DFT results

formula  symmetry  system  method  remark  result
Heusler MnCo2Ge  -  neutral missing Ge atom (VGe), 32-atom supercell  PBEsol  -  density of states within about 0.4 eV of the Fermi energy 0.554 states/eV per atom; spin polarisation in the vicinity of the Fermi level 59.50 %; total magnetization of the cell 36.34 Bohr magnetons; maximum site-projected spin moment 2.840 Bohr magnetons
K2WCl6  Fm-3m  -  PBEsol  -  density of states within about 0.4 eV of the Fermi energy 0.725 states/eV per atom
zirconium(III) nitride (ZrN)  P6_3/mmc  N-site P (PN), doped with 25% phosphorus  LDA  -  density of states within about 0.4 eV of the Fermi energy 0.441 states/eV per atom
ordered Hf0.5Ti0.5N  P-6m2  neutral missing N atom (VN), 36-atom supercell  PBE  -  density of states within about 0.4 eV of the Fermi energy 0.329 states/eV per atom
WMoGeSi3  P4mm  Zn substituting for Si (next to 4 Ge, 4 Mo, 1 Si and 1 W), under +2% of biaxial strain in the (001) plane, 16.7% Zn  r2SCAN  -  density of states within about 0.4 eV of the Fermi energy 0.354 states/eV per atom
AlBSb2  R3m  Al-site Pb (PbAl), site fraction 1/7  rSCAN  -  density of states within about 0.4 eV of the Fermi energy 0.160 states/eV per atom
FeCo6Pt  P4/mmm  -  PBEsol  -  density of states within about 0.4 eV of the Fermi energy 1.201 states/eV per atom; spin polarisation in the vicinity of the Fermi level -50.70 %; maximum site-projected spin moment 2.526 Bohr magnetons
NbPt2Si3  Pmc2_1  -  LDA  -  density of states within about 0.4 eV of the Fermi energy 0.314 states/eV per atom
TiMoS3Se  P3m1  -  LDA  doubtful  density of states within about 0.4 eV of the Fermi energy 0.267 states/eV per atom
HfZrSiGe  Pmn21  -  RPBE  -  density of states within about 0.4 eV of the Fermi energy 0.276 states/eV per atom
NbSiAs  P4/nmm  Si-site Ge (GeSi), site fraction 1/8  PBE  -  density of states within about 0.4 eV of the Fermi energy 0.236 states/eV per atom
Co2Ni3Si10  C2/m  -  PBE  -  density of states within about 0.4 eV of the Fermi energy 0.207 states/eV per atom